First-principles data

We ran rev-vdW-DF2 on the reaction CH3OH* → CH3* + OH* on Ru(0001) precovered with 2.9 tmm per nm² (1.02 nm² cell, tmm: trimethylenemethane) (remark: this method missed its lab check on clean surfaces' barriers; a lower path, on which other bonds change too, may exist; only an estimate, as no saddle converged; it binds differently on the clean surface) and found that its energy of the transition state less that on the clean surface, both relative to the gas is 0.67 eV.
We ran optB88-vdW//rev-vdW-DF2 on the reaction O2* → 2 O* on Ir(211) precovered with 9.1 O per nm² (1.09 nm² cell) (remark: the same calculation in rev-vdW-DF2 missed its lab check on clean surfaces' barriers; the layer has a lower arrangement that the search missed; the layer rearranges into a higher form than its reference, and a lower one may exist; the search may have missed a lower arrangement of the layer) and found that its energy of the transition state less that on the clean surface, both relative to the gas is 1.69 eV.
When the reaction Mo(CH3C(O)CC(CH3)O)(acac)* → Mo(acac)* + CH3C(O)CC(CH3)O* on Mo(110) precovered with 11.4 O per nm² (1.75 nm² cell, acac: acetylacetonate) is calculated with optB88-vdW//rev-vdW-DF2 (remark: the same calculation in rev-vdW-DF2 missed its lab check on clean surfaces' barriers; the layer has a lower arrangement that the search missed; the layer rearranges into a higher form than its reference, and a lower one may exist; the barrier may be too low, as DFT didn't follow the whole path; the clean surface was searched harder than the layer; the clean surface's cell may differ in width), the energy of the transition state less that on the clean surface, both relative to the gas is 3.31 eV.
When Si2H6* dissociation into SiH3SiH2* and H* on the Si-terminated (112) surface of tetragonal MoSi2 with 6.5 preadsorbed Br atoms per nm² (1.24 nm² cell) is calculated with rev-vdW-DF2 (remark: this method missed its lab check on clean surfaces' barriers; the layer has a lower arrangement that the search missed; the surface itself rearranges; it binds differently on the clean surface), the energy of the transition state less that on the clean surface, both relative to the gas is 0.53 eV.
We ran r2SCAN+rVV10//rev-vdW-DF2 on the reaction NiCp(NO)* → Ni(cyclo[CCHCHCHCH])(NO)* + H* on Ni/Si-terminated NiSi(111) precovered with 7.8 Ni per nm² (1.16 nm² cell) (remark: the same calculation in rev-vdW-DF2 missed its lab check on clean surfaces' barriers; it binds differently on the clean surface) and found that its energy of the transition state less that on the clean surface, both relative to the gas is -1.48 eV.